DFT results

r2SCAN+rVV10+SOC predicts that P substituting for Te (site 3 of 3) in In4Ga2Te3Se3 (P3m1) (1 in 9) (remark: doubtful: it includes the strain energy of another functional's geometry) has a ΔE_sub of 1.14 eV. r2SCAN-L gives the neutral point defect V(Se) (site 1 of 5) in Ta2W2S3Se5 (P3m1) (48 atoms per supercell) an electronic DOS in a window of about ±0.4 eV centered on the Fermi energy of 0.377 states/eV per atom. PBEsol+D3(BJ) predicts that KNaCu2Te2 (P-3m1) has an electron effective mass of 0.09 m_0. HSE06 gives LaAl3Si (I4mm) an electronic DOS in a window of about ±0.4 eV centered on the Fermi energy of 0.354 states/eV per atom. HSE06 predicts that the point defect Sn(As) (site 2 of 3) in Ga6As5Sb (Pmm2) (site fraction 1/20) has a calculated max. energy gap near EF of 0.758 eV and a calculated E_LUMO − E_HOMO of 0.000 eV. r2SCAN predicts that a neutral V-on-Ta antisite in TaVMn (Imma) (36-atom cell) (remark: doubtful: the cells may be in different spin or electronic states, so their differences needn't come from the stated change) has an electronic DOS in a window of about ±0.4 eV centered on the Fermi energy of 0.727 states/eV per atom. PBEsol gives K substituting for Ba in Ba2Au4AgZn3 (C222) (1 in 6) a ΔE_sub of 1.54 eV. PBEsol predicts that the point defect P(C) (next to 6 Ti) in ordered Zr0.5Ti1.5C (P-3m1) (site fraction 1/12) has a ΔE_sub of -0.11 eV. r2SCAN predicts that AgCu3 (P4/mmm) has an electronic DOS in a window of about ±0.4 eV centered on the Fermi energy of 0.278 states/eV per atom. r2SCAN gives the neutral point defect Al(Co) (next to 8 Co and 4 Nb) in TiNbCo5Al (P4/mmm) (vs. pure elements, 32 atoms/cell) a formation energy E_f of -0.96 eV. MACE-MPA-0 (machine-learned potential) predicts that MgY6Ru5 (Immm) has a shear modulus (VRH average) of 45.89 GPa, a VRH Young's modulus of 118.5 GPa, a Poisson's ratio (Voigt–Reuss–Hill average) of 0.291, a polycrystalline longitudinal sound velocity of 4.680 km/s, a S-wave velocity of the polycrystalline material of 2.542 km/s and a Debye temperature from elastic constants of 307.5 K. WC predicts that the (11-20) surface of BaAuSn (P-6m2) (12.2 Å film) has a work function of 3.15 eV.